First-principles data

Within DFT-HSE06, vanadium (V, which isn't a vacancy) on Ti's site in tetragonal SrTiO3 in I4/mcm (charge -1, spin 1, about C1 symmetry, nucleus: Ti with 6 O at 1.85 to 2.04 Å, 3.87 Å from the atom with the most spin) (remark: hardly checked against measurements for such a metal; some of the distortion may be the host's own) is found to have an A$_{iso}$(⁴⁷Ti) of 1.21 MHz and a dipolar hyperfine constant T for ⁴⁷Ti (A∥ = a$_{iso}$ + 2T) of -0.11 MHz.
Pd on the Ti site in rutile (titanium(IV) oxide) (charge +1, spin 1/2, about C1 symmetry, nucleus: Ti with 6 O at 1.80 to 2.16 Å, 2.16 Å from the atom with the most spin) was studied in DD-PBE0 on HSE06 geometries (remark: hardly checked against measurements for such a metal; a lower, rearranged state exists), where its A$_{iso}$(⁴⁷Ti) equals 2.21 MHz and its dipolar hyperfine constant T for ⁴⁷Ti (A∥ = a$_{iso}$ + 2T) equals -0.15 MHz.
Ti on the Al site next to Hf on the Al site in aluminium nitride (charge 0, spin 1, about C1 symmetry, nucleus: Ti with 4 N at 1.99 to 2.11 Å, part of the defect and with the most spin) was studied in PBEsol on HSE06 geometries (remark: transition-metal guests' couplings missed their lab check; much of the isotropic part may be the PAW potential's error; the orbital term is left out, and may be large), where its A$_{iso}$(⁴⁷Ti) equals 8.70 MHz.